DD-RSH-CAM run on ordered Hf0.5Zr0.5O2 (Cmmm), Ca-for-Zr substitution (Ca(Zr)) finished: Ca–O nearest-neighbour bond length for charge +2 = 2.12 Å, Ca dopant offset from the lattice site at q = +2 = 0.79 Å, Ca–O nearest-neighbour bond length for charge +1 = 2.11 Å, Ca dopant offset from the lattice site at q = +1 = 0.38 Å, Ca–O nearest-neighbour bond length for charge -1 = 2.23 Å, Ca dopant offset from the lattice site at q = -1 = 0.10 Å